{"compound": "HgZnSeTe", "space_group": "#160", "method": "HSE", "theoretical smallest direct gap [eV]": 0.271}
{"compound": "InGa2Bi3", "space_group": "P3m1", "system": "at 1.5 GPa", "method": "GGA-PBEsol", "D(E) averaged from about 0.2 eV below to about 0.2 eV above E_F [states/eV per atom]": 0.112}